Simulation summary

[TASK on r2SCAN geometries] R3m InGaZnO4 with 11.1% of the In atoms replaced by V (1.4×10²¹ cm⁻³), non-SOC calculation, crystal with distinct Ga and Zn layers, ordered array of charge-neutral dopants, local symmetry C_s, undoped lattice constants from r2SCAN (remark: not checked against measurements; another form is close in energy, and other methods may prefer it; the relaxation didn't fully converge): mean position of the second-lowest minority-spin-channel V-d state in the conduction band with respect to the valence-band top = 5.95 eV, bottom of the second-lowest minority-spin V d level in the conduction band above the valence band edge = 5.46 eV, top of the second-lowest minority-spin V d state within the conduction band, measured from the VBM = 7.16 eV, occupation of the second-lowest resonant V d level in the conduction band, spin-minority channel = 0.0 %, on-site V weight of the 2nd-lowest minority-spin V d state in the CB = 58 %